{"compound": "ordered Zr3Se0.5S1.5", "space_group": "Amm2, #38", "method": "r2SCAN+rVV10", "remark": "doubtful: it includes the strain energy of another functional's geometry", "excess enthalpy over a mechanical mixture of I4/mmm Zr3Se2 and I4/mmm Zr3S2 [meV/atom]": 11.78}
{"compound": "Zr3SeS", "space_group": "Cmcm", "method": "HSE06", "excess enthalpy over a mechanical mixture of I4/mmm Zr3Se2 and I4/mmm Zr3S2 [meV/atom]": 14.49}